Computed values

With SCAN, we obtain for ScGaAlN3 (space group I4mm) (remark: doubtful) a CBM effective mass of 0.31 m0.
With rev-vdW-DF2, we obtain for CaNa2S2 (space group P-3m1) a CBM effective mass of 0.28 m0.
Calculations on Sn3S4Se2 (space group C2/m) with r2SCAN+D3(BJ) (remark: doubtful) yield a CBM effective mass of 0.40 m0.
With PBEsol+D3(BJ), we obtain for RbHgBiCl6 (space group P312) a CBM effective mass of 1.07 m0.
Calculations on BiInO2S (space group P4mm) with r²SCAN yield a CBM effective mass of 0.34 m0.
Calculations on CsTaOBr4 (space group C2) with TASK yield a CBM effective mass of 3.32 m0.
With optB88-vdW, we obtain for Cu3VS3Te (space group R3m) a CBM effective mass of 1.69 m0.
Calculations on Ba2Mg2Se3S (space group Pmm2) with GGA-PBEsol yield a CBM effective mass of 0.49 m0.
With vdW-DF3-opt1, we obtain for CaMg2ZnBi2N6 (space group P1) (remark: doubtful: the gap is so narrow that the bands may be inverted) a CBM effective mass of 0.09 m0.
With TASK, we obtain for Na2CuGaF6 (space group C2/m) a CBM effective mass of 0.85 m0.
With GAM, we obtain for PtSn3S8 (space group R-3m) a CBM effective mass of 0.53 m0.
Calculations on ordered Na2LiP0.5Sb0.5 (space group Amm2) with r²SCAN yield a CBM effective mass of 0.16 m0.
Calculations on SrBi2ZrO6 (space group R3) with TM yield a CBM effective mass of 0.84 m0.
With rSCAN, we obtain for AuGaS2 (space group I-42d) a CBM effective mass of 0.08 m0.
With r2SCAN+D4, we obtain for HgPSeS2 (space group C2/m) a CBM effective mass of 0.23 m0.
With DFT-LDA, we obtain for AsSCl (space group P3m1) a CBM effective mass of 0.46 m0.